Calculations on Mg2TiTaN4 (P2/m) with DFT (r2SCAN) yield an interband ε2 at 3 eV of 10 and an interband ε2 at 5 eV of 4.2.